| compound | case | functional | remark | energy relative to the polar orthorhombic Pca2_1 phase [meV per formula unit] |
|---|---|---|---|---|
| antipolar ZrO<sub>2</sub> (orthorhombic, Pbca, No. 61) with site occupancies of 6.25% Sc (cation) and 3.12% F (anion) | cell and ions relaxed to zero stress, single Zr<sub>30</sub>Sc<sub>2</sub>O<sub>62</sub>F<sub>2</sub> SQS cell | PBEsol | not checked against measurements | -10.0 |
| tetragonal (P42/nmc) ZrO2 with Gd on 6.25% of the cation sites and Nb on 6.25% of the cation sites | stress-free, one quasi-random Zr28Gd2Nb2O64 cell | LDA | the same calculation in r2SCAN+rVV10 missed its lab check | -5.3 |
| P21/c monoclinic HfO<sub>2</sub> with cation-site Sc (12.5%) and anion-site F (6.25%) | cell and ions relaxed to zero stress, single Hf<sub>28</sub>Sc<sub>4</sub>O<sub>60</sub>F<sub>4</sub> SQS cell | r2SCAN+rVV10 | not checked against measurements | -43.3 |
| Ba-substituted m-phase HfO<sub>2</sub> (P21/c) with a Ba cation fraction of 6.25% and a compensating O-vacancy fraction of 3.12% | cell and ions relaxed to zero stress, single Hf<sub>30</sub>Ba<sub>2</sub>O<sub>62</sub> SQS cell | HSE06 on r2SCAN+rVV10 geometries | not checked against measurements | -26.4 |
| antipolar orthorhombic (Pbca) HfO2 with Al on 6.25% of the cation sites and compensating vacancies on 1.56% of the O sites, with the dopants filling adjacent cation planes in turn, normal to the polar phase's c axis | variable-cell relaxation to zero stress, Hf<sub>30</sub>Al<sub>2</sub>O<sub>63</sub> supercell | r2SCAN+rVV10 | not checked against measurements | -6.2 |
| Zn-substituted m-phase Hf<sub>0.5</sub>Zr<sub>0.5</sub>O<sub>2</sub> (P21/c) with a Zn cation fraction of 3.12% and a compensating O-vacancy fraction of 1.56% | cell and ions relaxed to zero stress, single Zr<sub>16</sub>Hf<sub>15</sub>ZnO<sub>63</sub> SQS cell | r²SCAN | not checked against measurements | -54.0 |
| Co-substituted m-phase Hf<sub>0.5</sub>Zr<sub>0.5</sub>O<sub>2</sub> (P21/c) with a Co cation fraction of 6.25% and a compensating O-vacancy fraction of 3.12% | cell and ions relaxed to zero stress, single Hf<sub>15</sub>Zr<sub>15</sub>Co<sub>2</sub>O<sub>62</sub> SQS cell | PBEsol | not checked against measurements | -59.0 |
| ZrO<sub>2</sub>:Y,Ta (3.12 and 3.12 cat%, respectively) in the monoclinic P21/c phase | cell and ions relaxed to zero stress, single Zr<sub>30</sub>YTaO<sub>64</sub> SQS cell | r2SCAN+rVV10 | not checked against measurements | -31.6 |
| B-doped antipolar orthorhombic Pbca HfO<sub>2</sub> with 12.5% B on the cation sites and 3.12% charge-compensating O vacancies on the O sites | cell and ions relaxed to zero stress, single Hf<sub>28</sub>B<sub>4</sub>O<sub>62</sub> SQS cell | LDA | not checked against measurements | -6.9 |
| antipolar orthorhombic (Pbca) Hf0.5Zr0.5O2 with Lu on 12.5% of the cation sites and Ta on 12.5% of the cation sites | stress-free, one quasi-random Hf12Zr12Lu4Ta4O64 cell | HSE06 on r2SCAN+rVV10 geometries | not checked against measurements | -9.6 |
| Mo-doped t-ZrO<sub>2</sub> (P42/nmc) with 12.5% of cation sites substituted and 6.25% of cation sites vacant for charge compensation | cell and ions relaxed to zero stress, single Zr<sub>26</sub>Mo<sub>4</sub>O<sub>64</sub> SQS cell | LDA | the same calculation in r2SCAN+rVV10 missed its lab check; the tetragonal cell is distorted, and is tetragonal only on average | -15.4 |
| Hf<sub>0.5</sub>Zr<sub>0.5</sub>O<sub>2</sub>:Al,Ta (12.5 and 12.5 cat%, respectively) in the monoclinic P21/c phase | cell and ions relaxed to zero stress, single Hf<sub>12</sub>Zr<sub>12</sub>Al<sub>4</sub>Ta<sub>4</sub>O<sub>64</sub> SQS cell | PBEsol | not checked against measurements | -63.1 |
| antipolar orthorhombic (Pbca) Hf0.5Zr0.5O2 with Ge on 3.12% of the cation sites and uncompensated vacancies on 1.56% of the O sites | stress-free, one quasi-random Zr16Hf15GeO63 cell | LDA | not checked against measurements | -8.2 |
| Pb-doped antipolar orthorhombic Pbca ZrO<sub>2</sub> with 3.12% Pb on the cation sites and 1.56% charge-compensating O vacancies on the O sites | cell and ions relaxed to zero stress, single Zr<sub>31</sub>PbO<sub>63</sub> SQS cell | r2SCAN+rVV10 | not checked against measurements | -10.6 |
| ZrO<sub>2</sub>:La,Nb (3.12 and 3.12 cat%, respectively) in the monoclinic P21/c phase | cell and ions relaxed to zero stress, single Zr<sub>30</sub>LaNbO<sub>64</sub> SQS cell | r2SCAN+rVV10 | not checked against measurements | -25.3 |
| (Ca, W):Hf<sub>0.5</sub>Zr<sub>0.5</sub>O<sub>2</sub>, antipolar orthorhombic Pbca, Ca/(all cations) = 6.25%, W/(all cations) = 6.25% | cell and ions relaxed to zero stress, single Hf<sub>14</sub>Zr<sub>14</sub>Ca<sub>2</sub>W<sub>2</sub>O<sub>64</sub> SQS cell | r2SCAN+rVV10 | not checked against measurements | -15.3 |
| tetragonal HfO<sub>2</sub> in P42/nmc with Al at 6.25% and Ti at 3.12% of the cation sites and O vacancies at 1.56% of the O sites for charge neutrality | cell and ions relaxed to zero stress, single Hf<sub>29</sub>Al<sub>2</sub>TiO<sub>63</sub> SQS cell | r²SCAN | the same calculation in r2SCAN+rVV10 missed its lab check; the tetragonal cell is distorted, and is tetragonal only on average | -2.9 |
| monoclinic P21/c HfO<sub>2</sub> with 3.12% Sn substitution on the cation sublattice and 1.56% uncompensated vacancies on the O sublattice | cell and ions relaxed to zero stress, single Hf<sub>31</sub>SnO<sub>63</sub> SQS cell | LDA | not checked against measurements | -37.3 |
| Lu-doped antipolar orthorhombic Pbca HfO<sub>2</sub> with 18.8% Lu on the cation sites and 4.69% charge-compensating O vacancies on the O sites | cell and ions relaxed to zero stress, single Hf<sub>26</sub>Lu<sub>6</sub>O<sub>61</sub> SQS cell | r2SCAN+rVV10 | not checked against measurements; the polar phase is strongly distorted; a more distorted form of the stress-free polar phase is lower | -29.2 |
| tetragonal Hf<sub>0.5</sub>Zr<sub>0.5</sub>O<sub>2</sub> in P42/nmc with Y at 6.25% and Ce at 3.12% of the cation sites and O vacancies at 1.56% of the O sites for charge neutrality | cell and ions relaxed to zero stress, single Zr<sub>15</sub>Hf<sub>14</sub>Y<sub>2</sub>CeO<sub>63</sub> SQS cell | HSE06 on r2SCAN+rVV10 geometries | the same calculation in r2SCAN+rVV10 missed its lab check | 16.5 |
| tetragonal P42/nmc phase of Hf<sub>0.25</sub>Zr<sub>0.75</sub>O<sub>2</sub> with 1.56% of the O sublattice left vacant without charge compensation | cell and ions relaxed to zero stress, single Zr<sub>24</sub>Hf<sub>8</sub>O<sub>63</sub> SQS cell | LDA | the same calculation in r2SCAN+rVV10 missed its lab check | 22.7 |
| tetragonal (P42/nmc) ZrO2 with La on 12.5% of the cation sites and compensating vacancies on 3.12% of the O sites, with the dopants clustered on neighbouring sites | stress-free, Zr28La4O62 cell | r2SCAN+rVV10 | this method missed its lab check; the polar phase is strongly distorted; the tetragonal cell is distorted, and is tetragonal only on average | -33.1 |
| Mn-doped antipolar orthorhombic Pbca Hf<sub>0.5</sub>Zr<sub>0.5</sub>O<sub>2</sub> with 6.25% Mn on the cation sites and 3.12% charge-compensating O vacancies on the O sites | cell and ions relaxed to zero stress, single Hf<sub>15</sub>Zr<sub>15</sub>Mn<sub>2</sub>O<sub>62</sub> SQS cell | LDA | not checked against measurements | -13.5 |
| t-phase HfO<sub>2</sub> (space group P42/nmc) with 6.25 cation% Y and 6.25 cation% Nb | cell and ions relaxed to zero stress, single Hf<sub>28</sub>Y<sub>2</sub>Nb<sub>2</sub>O<sub>64</sub> SQS cell | HSE06 on r2SCAN+rVV10 geometries | the same calculation in r2SCAN+rVV10 missed its lab check | 45.0 |
| tetragonal (P42/nmc) ZrO2 with Nb on 3.12% of the cation sites and N on 1.56% of the anion sites | stress-free, one quasi-random Zr31NbO63N cell | PBEsol | the same calculation in r2SCAN+rVV10 missed its lab check | 25.1 |
| P42/nmc-phase ZrO<sub>2</sub> with 3.12% Ge cation substitution and uncompensated vacancies on 1.56% of the O sites | cell and ions relaxed to zero stress, single Zr<sub>31</sub>GeO<sub>63</sub> SQS cell | r²SCAN | the same calculation in r2SCAN+rVV10 missed its lab check | 11.9 |
| antipolar orthorhombic (Pbca) HfO2 with Zr on 25% of the cation sites, with the dopants filling adjacent cation planes in turn, normal to the polar phase's a axis | stress-free, Hf24Zr8O64 cell | LDA | not checked against measurements | -17.3 |
| Fe-substituted m-phase ZrO<sub>2</sub> (P21/c) with a Fe cation fraction of 18.8% and a compensating O-vacancy fraction of 4.69% | cell and ions relaxed to zero stress, single Zr<sub>26</sub>Fe<sub>6</sub>O<sub>61</sub> SQS cell | PBEsol | not checked against measurements; an electronic state is unsure | -66.4 |
| antipolar Hf<sub>0.5</sub>Zr<sub>0.5</sub>O<sub>2</sub> (orthorhombic, Pbca, No. 61) with site occupancies of 3.12% Gd (cation) and 1.56% F (anion) | cell and ions relaxed to zero stress, single Zr<sub>16</sub>Hf<sub>15</sub>GdO<sub>63</sub>F SQS cell | HSE06 on r2SCAN+rVV10 geometries | not checked against measurements | -8.6 |
| monoclinic (P21/c) HfO2 with Lu on 12.5% of the cation sites and Ta on 12.5% of the cation sites | stress-free, one quasi-random Hf24Lu4Ta4O64 cell | LDA | not checked against measurements | -38.5 |
| monoclinic (P21/c) Hf0.5Zr0.5O2 with Gd on 12.5% of the cation sites, Si on 6.25% of the cation sites and compensating vacancies on 3.12% of the O sites | stress-free, one quasi-random Hf13Zr13Gd4Si2O62 cell | r2SCAN+rVV10 | not checked against measurements; a more distorted form of the stress-free polar phase is lower | 1.7 |
| antipolar orthorhombic (Pbca) HfO2 with Sr on 6.25% of the cation sites and compensating vacancies on 3.12% of the O sites | stress-free, one quasi-random Hf30Sr2O62 cell | LDA | not checked against measurements | -24.3 |